We ran r2SCAN+rVV10 on C<sub>13</sub>H<sub>17</sub>Cl<sub>2</sub>N<sub>5</sub>O<sub>2</sub>Pt [P-1, #2] and found that its average atomic basin volume of platinum from Bader analysis is 18.8 Å3, its average atomic basin volume of carbon from Bader analysis is 10.2 Å3, its average atomic basin volume of oxygen from Bader analysis is 16.7 Å3, its average atomic basin volume of nitrogen from Bader analysis is 10.9 Å3, its average atomic basin volume of hydrogen from Bader analysis is 5.5 Å3 and its average atomic basin volume of chlorine from Bader analysis is 32.9 Å3. We ran DFT (r2SCAN) on ZrNi<sub>3</sub>Zn<sub>9</sub> [C2/m, #12] and found that its average atomic basin volume of zirconium from Bader analysis is 15.3 Å3, its average atomic basin volume of nickel from Bader analysis is 13.0 Å3 and its average atomic basin volume of zinc from Bader analysis is 13.6 Å3.